Computed values

r2SCAN+SOC run on Si4 Ta1 Zr5 [P4/m, No. 83] finished: mean density of states in a window of roughly ±0.4 eV centred on E_F = 0.589 states/eV per atom
PBEsol run on Au4 In3 Sb1 [I4/mmm, No. 139], Al(In) center (site 1 of 2), 1 out of 12 (remark: doubtful) finished: mean density of states in a window of roughly ±0.4 eV centred on E_F = 0.339 states/eV per atom
AM05 run on Fe1 Si2 [P4/mmm, No. 123] finished: mean density of states in a window of roughly ±0.4 eV centred on E_F = 0.418 states/eV per atom
GFN1-xTB (tight binding) run on Nb1 Se2 [P6₃/mmc, No. 194], Sc(Nb) center (site 2 of 2), 1 out of 12 finished: mean density of states in a window of roughly ±0.4 eV centred on E_F = 1.071 states/eV per atom
PBEsol run on Ga8 Mg1 Ni6 [R-3, No. 148] finished: mean density of states in a window of roughly ±0.4 eV centred on E_F = 0.324 states/eV per atom
N12 run on Co3 Fe4 Ni2 Pt1 [Amm2, No. 38] finished: mean density of states in a window of roughly ±0.4 eV centred on E_F = 1.161 states/eV per atom, spin polarization near E_F = -28.37 %, largest atomic spin magnetic moment = 2.603 Bohr magnetons
r2SCAN run on damiaoite (PtIn₂) finished: mean density of states in a window of roughly ±0.4 eV centred on E_F = 0.330 states/eV per atom
r2SCAN run on Ir1 Pd1 Ti6 [Pm-3, No. 200], Pd(Ti)[0] center, 32-atom simulation cell finished: mean density of states in a window of roughly ±0.4 eV centred on E_F = 1.178 states/eV per atom
PBEsol run on RuIr2Co [I-4m2], Pt substituting for Ru, 20% Pt finished: mean density of states in a window of roughly ±0.4 eV centred on E_F = 1.233 states/eV per atom
r2SCAN run on As1 Au1 Te1 [Pnma, No. 62], Asᵢ[0] center, 24-atom simulation cell finished: mean density of states in a window of roughly ±0.4 eV centred on E_F = 0.296 states/eV per atom
PBEsol run on Ga1 O1 Sc3 [P6₃/mmc, No. 194] finished: mean density of states in a window of roughly ±0.4 eV centred on E_F = 0.791 states/eV per atom
r2SCAN run on S4 Sb1 Sc8 Ta1 [Amm2, No. 38] finished: mean density of states in a window of roughly ±0.4 eV centred on E_F = 0.682 states/eV per atom, isotropic shear modulus μ (Hill approximation) = 35.66 GPa, Young's modulus (Voigt–Reuss–Hill average) = 93.39 GPa, Hill-averaged Poisson ratio = 0.309, longitudinal sound velocity v_l (polycrystalline) = 5.342 km s⁻¹, polycrystalline transverse sound velocity = 2.806 km s⁻¹
rVV10 run on HfPtTe4 [P-3m1], neutral Pt vacancy, 24-atom cell finished: mean density of states in a window of roughly ±0.4 eV centred on E_F = 0.432 states/eV per atom
r2SCAN run on C1 Nb1 V1 [P3m1, No. 156], Va(Nb)[0] center (site 1 of 3), 36-atom simulation cell finished: mean density of states in a window of roughly ±0.4 eV centred on E_F = 0.574 states/eV per atom
r2SCAN run on Si3 Ta1 Ti2 [P2/m, No. 10], v(Ta)[0] center, 36-atom simulation cell finished: mean density of states in a window of roughly ±0.4 eV centred on E_F = 0.556 states/eV per atom
BEEF-vdW run on tetragonal perovskite SrRuO₃ [I4/mcm, No. 140], Cd(Ru) center, 1 out of 8 finished: mean density of states in a window of roughly ±0.4 eV centred on E_F = 0.395 states/eV per atom, spin polarization near E_F = -14.56 %, net magnetic moment of the simulation cell (spin only) = 15.51 Bohr magnetons, largest atomic spin magnetic moment = 1.661 Bohr magnetons
GFN1-xTB (tight binding) run on Ti2Se3 [R-3], neutral Ti vacancy (site 2 of 3), 30-atom cell (remark: doubtful: it relaxed to a cell whose proportions differ from the given one's by over 8%) finished: mean density of states in a window of roughly ±0.4 eV centred on E_F = 2.418 states/eV per atom
r2SCAN+rVV10 run on Ni3Al8 [C2/m], Cu substituting for Ni (next to 12 Al), 1 in 9 finished: mean density of states in a window of roughly ±0.4 eV centred on E_F = 0.440 states/eV per atom
PBEsol run on B1 Co1 Rh2 Sc1 [P4/mmm, No. 123] finished: mean density of states in a window of roughly ±0.4 eV centred on E_F = 0.551 states/eV per atom, spin polarization near E_F = -40.97 %, largest atomic spin magnetic moment = 0.797 Bohr magnetons
PBEsol run on O1 Y3 [R-3c, No. 167], Cl(O) center, 1 out of 8 finished: mean density of states in a window of roughly ±0.4 eV centred on E_F = 1.069 states/eV per atom
OFR2 run on In4 Pd5 Pt4 [P-1, No. 2] finished: mean density of states in a window of roughly ±0.4 eV centred on E_F = 0.433 states/eV per atom
rev-vdW-DF2 run on Ga2 Mg4 N1 [I4₁/amd, No. 141], Nᵢ[0] center, 28-atom simulation cell finished: mean density of states in a window of roughly ±0.4 eV centred on E_F = 0.201 states/eV per atom
HSE06 run on Ge2 Hf1 Zr1 [R-3m, No. 166] finished: mean density of states in a window of roughly ±0.4 eV centred on E_F = 0.188 states/eV per atom
PBEsol run on C1 Co1 Mg1 Ni2 [P4/mmm, No. 123], v(C)[0] center, 30-atom simulation cell finished: mean density of states in a window of roughly ±0.4 eV centred on E_F = 0.590 states/eV per atom